{"compound": "AlGa₂P₂As", "space_group": "I4/mmm", "method": "PBEsol", "bulk modulus [GPa]": 95}
{"compound": "VMn₃Ag₃Te₈", "space_group": "R3̄m", "method": "r2SCAN", "bulk modulus [GPa]": 49}